r²SCAN+U gives cubic CaFe2O6Sr in Fm-3m a site magnetic moment (max.) of 3.47 Bohr magnetons, a magnetisation μ_0M of 0.84 T, an absolute DOS spin polarization at E_F of 100 % and an energy of the lowest non-ferromagnetic order relative to the ferromagnetic state of 98 meV per magnetic atom.